Computed values

* Mo3Ta3CN3 [No. 99], vanadium at the Mo position (next to 2 N), substitution level 1/12: DFT (r2SCAN) lattice parameter a 3.045 Å, unit-cell parameter c 12.58 Å, average distance from the impurity site to the 2 nearest atoms 2.112 Å, volumetric strain based on volume per atom -0.426 %
* Ga4Mg7 [No. 187], Si at the Ga position (Si_Ga) (11-fold site), substitution level 1/12: DFT (r2SCAN) lattice parameter a 8.891 Å, unit-cell parameter c 3.199 Å, average distance from the impurity site to the 11 nearest atoms 2.930 Å, volumetric strain based on volume per atom -0.491 %